DFT results

compound & space group & method & result \\
\hline
Pt$_{5}$Cu$_{6}$Au & Cmmm & r2SCAN meta-GGA & unscreened plasma energy of free electrons 6.04 eV; least unscreened plasma energy over polarisations 5.36 eV; plasmonic quality −ε1/ε2 at 633 nm 0.58; sunlight absorbed by an opaque piece 32 %; daylight through a 10 nm film 27 %; width of hyperbolic range 0.00 eV \\
MoMnGe & I4/mmm & r2SCAN meta-GGA & unscreened plasma energy of free electrons 2.68 eV; least unscreened plasma energy over polarisations 1.47 eV; lowest plasmon 19.97 eV; sunlight absorbed by an opaque piece 45 %; daylight through a 10 nm film 24 %; width of hyperbolic range 0.00 eV \\
La$_{2}$ScPt$_{3}$Si$_{4}$ & P$\bar{4}$m2 & r2SCAN meta-GGA & unscreened plasma energy of free electrons 3.59 eV; least unscreened plasma energy over polarisations 1.88 eV; lowest plasmon 15.61 eV; sunlight absorbed by an opaque piece 48 %; daylight through a 10 nm film 31 %; width of hyperbolic range 0.00 eV \\
CaNpP$_{2}$ & R$\bar{3}$m & r2SCAN meta-GGA & unscreened plasma energy of free electrons 2.20 eV; least unscreened plasma energy over polarisations 0.16 eV; lowest plasmon 16.33 eV; sunlight absorbed by an opaque piece 65 %; daylight through a 10 nm film 42 %; width of hyperbolic range 0.29 eV \\
LaSnTe & P4/nmm & r2SCAN+rVV10 & unscreened plasma energy of free electrons 4.60 eV; least unscreened plasma energy over polarisations 2.31 eV; lowest plasmon 14.56 eV; sunlight absorbed by an opaque piece 52 %; daylight through a 10 nm film 53 %; width of hyperbolic range 0.50 eV \\
Pt$_{2}$Sb & Aea2 & r2SCAN meta-GGA & unscreened plasma energy of free electrons 3.12 eV; least unscreened plasma energy over polarisations 2.74 eV; lowest plasmon 14.51 eV; plasmonic quality −ε1/ε2 at 633 nm 0.05; sunlight absorbed by an opaque piece 39 %; daylight through a 10 nm film 18 % \\
Rh$_{5}$Al$_{2}$Si & Pbam & r2SCAN meta-GGA & unscreened plasma energy of free electrons 2.73 eV; least unscreened plasma energy over polarisations 2.24 eV; lowest plasmon 20.58 eV; sunlight absorbed by an opaque piece 39 %; daylight through a 10 nm film 16 %; width of hyperbolic range 0.00 eV \\
ordered ScIn$_{0.5}$Al$_{0.5}$ & I4/mmm & r2SCAN meta-GGA & unscreened plasma energy of free electrons 3.79 eV; lowest plasmon 13.46 eV; sunlight absorbed by an opaque piece 47 %; daylight through a 10 nm film 27 %; width of hyperbolic range 0.00 eV; mean interband ε2 from 800 to 2500 nm 24 \\
Sr$_{2}$Pb$_{3}$ & P4/mbm & r2SCAN meta-GGA & unscreened plasma energy of free electrons 3.90 eV; least unscreened plasma energy over polarisations 3.60 eV; lowest plasmon 10.55 eV; plasmonic quality −ε1/ε2 at 633 nm 0.21; sunlight absorbed by an opaque piece 45 %; daylight through a 10 nm film 32 % \\
NP-LaPtSn & - & r2SCAN meta-GGA & unscreened plasma energy of free electrons 3.03 eV; least unscreened plasma energy over polarisations 2.56 eV; lowest plasmon 12.94 eV; sunlight absorbed by an opaque piece 50 %; daylight through a 10 nm film 30 %; width of hyperbolic range 0.00 eV \\
Lu$_{3}$Be$_{2}$Si$_{4}$ & C2/m & r2SCAN meta-GGA & unscreened plasma energy of free electrons 4.19 eV; least unscreened plasma energy over polarisations 3.59 eV; lowest plasmon 16.85 eV; sunlight absorbed by an opaque piece 47 %; daylight through a 10 nm film 18 %; width of hyperbolic range 0.00 eV \\
SmAgPb & P6$_{3}$mc & r2SCAN meta-GGA & unscreened plasma energy of free electrons 1.72 eV; least unscreened plasma energy over polarisations 1.22 eV; sunlight absorbed by an opaque piece 48 %; daylight through a 10 nm film 20 %; mean interband ε2 from 800 to 2500 nm 17 \\
MgAg$_{6}$Al$_{6}$ & P6/mmm & r2SCAN meta-GGA & unscreened plasma energy of free electrons 4.90 eV; least unscreened plasma energy over polarisations 4.80 eV; lowest plasmon 11.89 eV; plasmonic quality −ε1/ε2 at 633 nm 0.63; sunlight absorbed by an opaque piece 28 %; daylight through a 10 nm film 16 % \\
SrMg2CrH8 & P-3m1 & r2SCAN meta-GGA & unscreened plasma energy of free electrons 1.50 eV; least unscreened plasma energy over polarisations 0.60 eV; lowest plasmon 1.26 eV; width of clear window above plasmon 1.58 eV; sunlight absorbed by an opaque piece 80 %; daylight through a 10 nm film 93 % \\
La2YSi2 & P4/mbm & r2SCAN meta-GGA & unscreened plasma energy of free electrons 1.57 eV; least unscreened plasma energy over polarisations 1.50 eV; lowest plasmon 13.48 eV; sunlight absorbed by an opaque piece 48 %; daylight through a 10 nm film 24 %; width of hyperbolic range 0.00 eV \\
HoCuPb & P6$_{3}$/mmc & r2SCAN meta-GGA & unscreened plasma energy of free electrons 3.24 eV; least unscreened plasma energy over polarisations 2.29 eV; lowest plasmon 13.69 eV; plasmonic quality −ε1/ε2 at 633 nm 0.26; sunlight absorbed by an opaque piece 46 %; daylight through a 10 nm film 32 % \\
TiCuZnIn & Pmmm & r2SCAN meta-GGA & unscreened plasma energy of free electrons 3.19 eV; least unscreened plasma energy over polarisations 2.92 eV; lowest plasmon 13.56 eV; plasmonic quality −ε1/ε2 at 633 nm 0.00; sunlight absorbed by an opaque piece 45 %; daylight through a 10 nm film 37 % \\
SrLa$_{2}$Pd$_{4}$As$_{4}$ & Pmmm & r2SCAN meta-GGA & unscreened plasma energy of free electrons 2.28 eV; least unscreened plasma energy over polarisations 2.09 eV; lowest plasmon 13.73 eV; sunlight absorbed by an opaque piece 54 %; daylight through a 10 nm film 35 %; width of hyperbolic range 0.00 eV \\
Ba$_{2}$Pd$_{3}$CuSb$_{4}$ & P$\bar{4}$m2 & r2SCAN meta-GGA & unscreened plasma energy of free electrons 3.99 eV; least unscreened plasma energy over polarisations 2.77 eV; lowest plasmon 11.99 eV; plasmonic quality −ε1/ε2 at 633 nm 0.46; sunlight absorbed by an opaque piece 45 %; daylight through a 10 nm film 56 % \\
KAmS2 & R-3m & r2SCAN+rVV10 & unscreened plasma energy of free electrons 1.44 eV; least unscreened plasma energy over polarisations 0.38 eV; lowest plasmon 0.96 eV; width of clear window above plasmon 0.00 eV; sunlight absorbed by an opaque piece 82 %; daylight through a 10 nm film 70 % \\
Sr$_{5}$LaMg$_{6}$ & Immm & r2SCAN meta-GGA & unscreened plasma energy of free electrons 2.80 eV; least unscreened plasma energy over polarisations 2.51 eV; lowest plasmon 9.41 eV; plasmonic quality −ε1/ε2 at 633 nm 0.50; sunlight absorbed by an opaque piece 38 %; daylight through a 10 nm film 41 % \\
Sc3Al5 & Cmcm & r2SCAN meta-GGA & unscreened plasma energy of free electrons 3.59 eV; least unscreened plasma energy over polarisations 3.23 eV; lowest plasmon 14.73 eV; plasmonic quality −ε1/ε2 at 633 nm 0.11; sunlight absorbed by an opaque piece 41 %; daylight through a 10 nm film 26 % \\
Ca$_{3}$BiTe$_{4}$ & I4/mmm & r2SCAN+rVV10 & unscreened plasma energy of free electrons 4.27 eV; least unscreened plasma energy over polarisations 0.21 eV; lowest plasmon 1.99 eV; width of clear window above plasmon 0.62 eV; sunlight absorbed by an opaque piece 50 %; daylight through a 10 nm film 90 % \\
Ca$_{2}$Au$_{3}$In$_{6}$ & P$\bar{6}$2m & r2SCAN meta-GGA & unscreened plasma energy of free electrons 3.97 eV; least unscreened plasma energy over polarisations 3.26 eV; lowest plasmon 10.65 eV; plasmonic quality −ε1/ε2 at 633 nm 0.17; sunlight absorbed by an opaque piece 34 %; daylight through a 10 nm film 21 % \\
VCoRuZn & F$\bar{4}$3m & r2SCAN meta-GGA & unscreened plasma energy of free electrons 1.90 eV; lowest plasmon 16.15 eV; sunlight absorbed by an opaque piece 37 %; daylight through a 10 nm film 8 %; mean interband ε2 from 800 to 2500 nm 39 \\
ScMgCu$_{4}$Sn$_{2}$ & P4/mmm & r2SCAN meta-GGA & unscreened plasma energy of free electrons 4.79 eV; least unscreened plasma energy over polarisations 4.74 eV; lowest plasmon 13.99 eV; plasmonic quality −ε1/ε2 at 633 nm 0.14; sunlight absorbed by an opaque piece 38 %; daylight through a 10 nm film 15 % \\
Pt$_{9}$InGa$_{2}$ & P4/mmm & r2SCAN meta-GGA & unscreened plasma energy of free electrons 3.93 eV; least unscreened plasma energy over polarisations 3.22 eV; lowest plasmon 21.02 eV; sunlight absorbed by an opaque piece 40 %; daylight through a 10 nm film 10 %; width of hyperbolic range 0.00 eV \\
Cu2InSnS4 & I-42m & r2SCAN meta-GGA & unscreened plasma energy of free electrons 1.91 eV; least unscreened plasma energy over polarisations 1.33 eV; lowest plasmon 0.66 eV; interband onset 0.90 eV; width of clear window above plasmon 0.23 eV; sunlight absorbed by an opaque piece 73 % \\
CaLaZn$_{2}$Si$_{2}$ & P$\bar{3}$m1 & r2SCAN meta-GGA & unscreened plasma energy of free electrons 2.64 eV; least unscreened plasma energy over polarisations 1.45 eV; lowest plasmon 13.59 eV; sunlight absorbed by an opaque piece 54 %; daylight through a 10 nm film 25 %; width of hyperbolic range 0.00 eV \\
HfZr$_{2}$CoCu$_{2}$Al$_{3}$ & Amm2 & r2SCAN meta-GGA & unscreened plasma energy of free electrons 2.71 eV; least unscreened plasma energy over polarisations 2.31 eV; lowest plasmon 16.22 eV; sunlight absorbed by an opaque piece 45 %; daylight through a 10 nm film 23 %; width of hyperbolic range 0.00 eV \\
SrRh2Zn2 & I4/mmm & r2SCAN meta-GGA & unscreened plasma energy of free electrons 3.89 eV; least unscreened plasma energy over polarisations 3.32 eV; lowest plasmon 11.27 eV; plasmonic quality −ε1/ε2 at 633 nm 0.47; sunlight absorbed by an opaque piece 39 %; daylight through a 10 nm film 37 % \\
MoCrSi$_{4}$ & C2/m & r2SCAN meta-GGA & unscreened plasma energy of free electrons 1.68 eV; least unscreened plasma energy over polarisations 1.53 eV; interband onset 0.36 eV; sunlight absorbed by an opaque piece 55 %; daylight through a 10 nm film 26 %; width of hyperbolic range 0.00 eV \\